Simulation summary

Crystal & Symmetry & System & Method & Remark & Result \\
\hline
CdTe & #216 & Na_Cd at the perfect screw dislocation, Burgers vector 1/2⟨110⟩, line along ⟨110⟩, core structure: shuffle set, in the middle of a six-membered ring, one defect per 18.5 Å of line & DFT (r2SCAN) & - & distance from Na to its nearest atom (at the core, charge -1) 3.05 Å; Löwdin charge of Na (at the core, charge -1) 0.61 e; distance of its best site from the core's centre (charge -1) 1.5 Å; excess Voronoi volume of its best site in the clean core (charge -1) -0.9 % \\
GaN & #186 & Na_i at a perfect screw dislocation on the basal plane, Burgers vector 1/3⟨11-20⟩, line along ⟨11-20⟩, core structure: shuffle set, in the middle of a six-membered ring, one defect per 12.7 Å of line & DFT (r2SCAN) & - & distance from Na to its nearest atom (in the bulk, charge +1) 2.13 Å; Löwdin charge of Na (in the bulk, charge +1) 0.87 e \\
Ge & #227 & Na interstitial at the Lomer dislocation, Burgers vector 1/2⟨110⟩, line along ⟨110⟩, glide plane (001), core structure: 5/7 ring, one defect per 16.1 Å of line & DFT (r2SCAN) & the crystal between the cell's cores is strongly sheared & distance from Na to its nearest atom (at the core, charge +1) 2.95 Å; Löwdin charge of Na (at the core, charge +1) 0.76 e; distance of its best site from the core's centre (charge +1) 0.0 Å; excess Voronoi volume of its best site in the clean core (charge +1) 9.0 % \\